CdHgSn2Se2 in Pccm, #49, (1+1) SL by r2SCAN => mean distance from Cd to its 8 nearest neighbours 3.231 Å